DFT results

* MgPb [R-3m], (11-20) surface, d_slab = 7.1 Å: PET-OMat-S (machine-learned potential) surface formation energy 0.37 J/m2